First-principles data

According to r²SCAN, Ba<sub>2</sub>ThPoO<sub>6</sub> (R-3, #148) has a m<sub>e</sub>* (∥ ab) of 1.3 mₑ and a m<sub>e</sub>* along c of 0.76 mₑ.
At the r²SCAN level, YNi<sub>4</sub>Ge (Cmmm, #65) shows a L* (CIELAB colour) of 82, a colour parameter a* of 0.00, a CIELAB b* of 7 and a CIELAB chroma C* of 7.
At the r²SCAN level, LiB<sub>5</sub>O<sub>7</sub>(OH)<sub>2</sub> (P2<sub>1</sub>/c, #14) shows a conduction-band effective mass of 0.63 mₑ.
At the r2SCAN+rVV10 level, Ba<sub>2</sub>CaSn<sub>2</sub>Sb<sub>4</sub> (C2/m, #12) (remark: metallic, and in good metals electrons carry most of the heat) shows a Pugh ratio (K/G) of 2.39, a speed of sound (longitudinal) of 2.84 km s⁻¹, a transverse acoustic velocity of 1.47 km s⁻¹, an average sound velocity of 1.65 km s⁻¹, a Debye temperature of 152 K and a κ<sub>min</sub> of 0.31 W m⁻¹ K⁻¹.
At the r²SCAN level, TaVNiIr (Pmmm, #47) shows a Ta 5d PDOS at E<sub>F</sub> (states/eV/Ta atom) of 0.50, a V 3d PDOS at E<sub>F</sub> (states/eV/V atom) of 0.93, a Ni 3d PDOS at E<sub>F</sub> (states/eV/Ni atom) of 0.33 and an Ir 5d PDOS at E<sub>F</sub> (states/eV/Ir atom) of 0.27.
At the r2SCAN+U+rVV10 level, C<sub>4</sub>H<sub>14</sub>N<sub>2</sub>O<sub>10</sub>S<sub>2</sub>V (P-1, #2) shows an n-type DOS effective mass of 7.4 mₑ, an effective density of states in the conduction band at 300 K of 5e+20 cm^-3, a ΔE to next CB (same spin) of 0.00 eV, a separation between E<sub>c</sub>↑ and E<sub>c</sub>↓ of 0.72 eV, an effective hole mass of 11 mₑ and a valence-band density-of-states effective mass of 8.0 mₑ.
At the r²SCAN level, Y<sub>4</sub>N<sub>3</sub>S (R-3m, #166) shows a V<sub>zz</sub>(S) of 2.35 ×10²¹ V/m², an EFG asymmetry parameter η at the S site of 0.00, an absolute value of eQV_zz/h at the sulfur nucleus of 3.94 MHz and a S NQR frequency ν<sub>NQR</sub> (highest line) of 1.97 MHz.
At the r2SCAN+U level, RbVBP2O8(OH) (P21/c) shows a C<sub>11</sub> of 104 GPa, a C<sub>12</sub> of 25.7 GPa, a C<sub>13</sub> of 37.7 GPa, a C<sub>22</sub> of 60.7 GPa, a C<sub>23</sub> of 31.9 GPa and a C<sub>33</sub> of 126 GPa.
According to r²SCAN, Ca3CuGe3 (C2/m) has a ΔH<sub>f</sub> of -0.66 eV atom⁻¹.
At the r2SCAN+rVV10 level, InSbS<sub>4</sub> (P2/m, #10) shows a rigidity modulus of 21.3 GPa, an elastic modulus of 53.1 GPa, a Poisson's ratio of 0.24, a density of 4.38 g/cm³, a bulk modulus of elasticity of 24.9 GPa and a universal anisotropy of 4.6.
At the r²SCAN level, La3Cu4Au2 (C2/m) shows a 5d-projected electron count per La site in the occupied bands of 2.3, a mean energy of the filled lanthanum 5d states measured from the Fermi level of -2.41 eV, a 4f-projected electron count per La site in the occupied bands of 0.2, a mean energy of the filled lanthanum 4f states measured from the Fermi level of -2.08 eV, a 3d-projected electron count per Cu site in the occupied bands of 9.7 and a mean energy of the filled copper 3d states measured from the Fermi level of -2.98 eV.
At the r²SCAN level, La<sub>2</sub>In<sub>3</sub>Sn<sub>3</sub> (Pmmm, #47) shows an absorption cross section per particle volume (C<sub>abs</sub>/V) for a small sphere immersed in water, 400 to 700 nm of 15 μm²/μm³ and an absorption cross section per particle volume (C<sub>abs</sub>/V) for a small sphere immersed in water, 700 to 1350 nm of 3.1 μm²/μm³.